DFT results

Within PET-OMat-S (machine-learned potential), Ag2BiAsO6 (C2, No. 5) (+1.2% uniaxial strain along [100]) is found to have an atomic volume of 14.5 Å³ per atom.